Calculated properties

r2SCAN run on Ge12Si52C [Cmm2], NSP calculation finished: crystallographic density D_x = 2.93 g/cm³, cohesion energy = 4.51 eV atom⁻¹
HSE06 run on Al2SeS2 [I4_1md] finished: calculated bandgap energy = 3.9 eV
the study of a defect in DD-RSH-CAM (on r2SCAN+rVV10's structures) run on CdAs2O6 [P-31m], substitutional Ge impurity at the As site finished: defect acceptor level above the VBM (DD-RSH-CAM) = 2.21 eV, min(E_T − E_V, E_C − E_T) for the deepest defect level in DD-RSH-CAM = 2.21 eV
r2SCAN run on EuMg2As2 [P-3m1] finished: E_f = -1.2 eV atom⁻¹
r2SCAN run on Dy3Fe2Si3 [Cmcm], (0 1 0)-oriented surface finished: WF = 2.7 eV
r2SCAN run on HfZrN [Pmn2_1] finished: crystallographic density D_x = 9.97 g/cm³, E_hull (compound itself excluded from the hull) = 4 meV/atom, cohesion energy = 6.98 eV atom⁻¹, density of states at the Fermi energy = 0.41 per eV per atom
HSE06 run on KLaSiSe4 [P2_1] finished: calculated minimum vertical gap between the valence and conduction bands = 3.22 eV, calculated fundamental gap including spin–orbit effects = 3.03 eV
r2SCAN+U+rVV10 run on CdNbOF5·4H2O [P2_1] finished: magnetic moment per atom = 0.0 μ_B/atom
r2SCAN run on SrRhBi [P2_1/c] finished: E_f = -0.6 eV atom⁻¹
PBE0 run on wolframite-type ScTaO4 [P2/c] finished: E_f = -3.4 eV atom⁻¹
r2SCAN run on EuMnO3 [Pnma] (remark: the magnetic order is undecided) finished: magnetic moment per atom = 0.6 μ_B/atom
r2SCAN run on Ca2FeN2 [C2/m], (0 1 0)-oriented surface finished: γ_surf = 1.0 J m-2
r2SCAN run on Fe5CoGa6 [Cmmm] finished: shear modulus μ = 72 GPa, Young modulus = 184 GPa
r2SCAN+rVV10 run on Mn2RhTe6 [C2/m] finished: energy barrier for interlayer sliding = 5.63 meV Å⁻², sliding energy barrier (higher value if there are two interlayer gaps) = 5.63 meV Å⁻²
HSE06 run on CuHg2InSe4 [I-42m] finished: V/N = 27 Å³/atom
r2SCAN+U run on RaV4O10 [P-1], (0 0 1)-oriented surface finished: E_ads (H2O, metal/metalloid ion site) = -0.53 eV, E_ads (NH3, metal/metalloid ion site) = -0.65 eV, ΔΔE_ads(H2O − NH3) at a metal/metalloid ion site = 0.12 eV